First-principles data

With r2SCAN, we obtain for Co2AgAl in P4/mmm (remark: doubtful: it relaxed to a cell whose proportions differ from the given one's by over 8%) a density of states within about 0.4 eV of the Fermi level of 0.579 states/eV per atom, a spin polarisation near the Fermi level of -46.39 %, a largest spin moment on one atom of 1.750 μB and an orbital moment of the most magnetic element of 0.079 μB.